First-principles data

Crystal & Case & Method & Result \\
\hline
the intermediate in the aqueous oxidation of the Si-Ge bond of SiH2(OH)-GeH3 (a cluster model of SiGe) by H2O2 with HF & 3 further explicit waters, etchant at 1 mol/L, its parts already together, multistep oxidation; at this point: adduct & B3LYP-D4/C-PCM & Si-Ge distance (bond to the leaving group) 2.392 Å \\
first intermediate in the aqueous cleavage of the Si-Ge bond of SiH-Ge at a corner of a ten-atom cage cut from silicon and capped with H, as on a (111) face, with Si elsewhere (a cluster model of SiGe) by water & 3 further explicit waters, in pure water, associative path; at this point: adduct & B3LYP-D4/C-PCM & Si-Ge distance (bond to the leaving group) 2.926 Å; Si-O distance (new bond) 1.785 Å; angle between the new bond and the bond to the leaving group 176 degrees \\